{"compound": "HgCdCu4I8", "space_group": "Amm2", "method": "GFN1-xTB (tight binding)", "volume per atom [Å^3/atom]": 33.2}
{"compound": "PdCo2SiO4", "space_group": "Fmm2", "system": "(001) biaxial strain, ε = +3%", "method": "mBEEF", "net magnetic moment μ [μ_B/atom]": 0.75}